[DFT-LDA] ordered MoSe1.75S0.25 (R3m), two-dimensional crystal, thickness 1 layer (remark: doubtful): IP = 5.45 eV
[HISS] Sc2HfZn6 (P6/mmm), (10-10) surface, 6.4 Å film: work function φ = 4.30 eV